Computed values

crystal; space group; theory; remark; V/N [Å³ per atom]
Ag7Au2; P-31m; EAM (force field); -; 16.9
CGe2Si3; P3m1; DFT (r2SCAN); -; 17.5
CdHg4Se2Te3; Cm; PET-MAD-S 1.6 (machine-learned potential); -; 33.1
CdHg4S2Se4Zn; Cm; DFT-PBEsol; -; 26.4
AlCo2; Cmmm; PET-OMat-S (machine-learned potential); -; 11.4
Co3Cu5; P2/m; SevenNet-l3i5 (machine-learned potential); -; 11.4
AlGa3Ni2Y2; Cm; MACE-MPA-0 (machine-learned potential); -; 17.5
Ge5S5Se; P1; PET-OMat-S (machine-learned potential); -; 21.3
NbS8Ta3; Imm2; rev-vdW-DF2; -; 19.0
AlPtTiW5; Pmm2; r2SCAN-L; -; 15.7
Bi2CuK5; R-3m; DFT (r2SCAN); -; 37.6
Li2PbS2Se; Cmc21; LAK; -; 24.9
Ge6Nb2Ta; C222; hybrid DFT (HSE06); -; 16.0
Br10NiY6; P-1; r2SCAN+rVV10; -; 30.2
Ag3AlGa6In2La3; F222; DFT-PBEsol; -; 20.7
Co2Cu3NiRu; Amm2; DFT (r2SCAN); doubtful; 11.7